Simulation summary

r2SCAN+rVV10 run on Ag2SnTeS2 (Imm2, #44) finished: average electron effective mass = 0.10 m_e
r²SCAN run on ZnSiAsP (I2_12_12_1, #24) finished: average electron effective mass = 0.41 m_e
r2SCAN+rVV10 run on C13H10N4O4 (P-1, #2) finished: average electron effective mass = 2.90 m_e
r2SCAN+U run on NiPdNpO6 (P-31c) finished: average electron effective mass = 4.20 m_e
r2SCAN+rVV10 run on CsMgP (P4/nmm, #129) finished: average electron effective mass = 0.49 m_e
r²SCAN run on In(SeO3)F (P21/m) finished: average electron effective mass = 0.60 m_e
r²SCAN run on BaSn2O3 (Cmcm) finished: average electron effective mass = 0.26 m_e
r2SCAN+rVV10 run on C14H10O4N2 (P-1, #2) finished: average electron effective mass = 2.50 m_e
r2SCAN+rVV10 run on TlAuCl3 (C2/m, #12) finished: average electron effective mass = 1.40 m_e
r²SCAN run on LiHgAs (Fddd, #70) finished: average electron effective mass = 0.31 m_e
r2SCAN+U+rVV10 run on Mn5(TeO3)4Cl2 (P21/c) finished: average electron effective mass = 2.10 m_e
r2SCAN+U run on Sr6Cr2RuO12 (P-1, #2) finished: average electron effective mass = 4.00 m_e
r2SCAN+U+rVV10 run on Cs2SrVI6 (Fm-3m, #225) finished: average electron effective mass = 1.30 m_e
r²SCAN run on CuNb2O6 (C2) finished: average electron effective mass = 9.50 m_e
r²SCAN run on LaMo2O7F (P2/c, #13) finished: average electron effective mass = 3.60 m_e
r2SCAN+U run on CaZnVF6 (P-31c, #163) finished: average electron effective mass = 0.58 m_e
r2SCAN+U run on Ba2LuWO6 (R-3m, #166) finished: average electron effective mass = 0.94 m_e
r²SCAN run on cadmium(II) oxide (CdO) (Pm-3n, #223) finished: average electron effective mass = 0.17 m_e; vs experiment: CdO (Fm-3m): electron mass 0.14 m_e
r²SCAN run on TlBe2F5 (C2/c) finished: average electron effective mass = 0.74 m_e
r2SCAN+rVV10 run on AuS2Br (C2221) finished: average electron effective mass = 0.59 m_e
r2SCAN+rVV10 run on SrSnS3 (R-3, #148) finished: average electron effective mass = 0.63 m_e
r2SCAN+U run on Ca2CoSbO6 (P2_1/c, #14) finished: average electron effective mass = 17.00 m_e
r2SCAN+rVV10 run on Cu2MnSnTe4 (I-42m, #121) finished: average electron effective mass = 0.22 m_e
r²SCAN run on Li4GeS4 (Pnma) finished: average electron effective mass = 0.79 m_e